Crystal & Space group & Functional & Result \\
\hline
HfZrIr6B & F-43m & DFT-HSE06 & formation energy from the elements -1.0 eV atom⁻¹ \\
La4GeSb & P21/m & HSEsol & theoretical band-gap energy 0.0 eV \\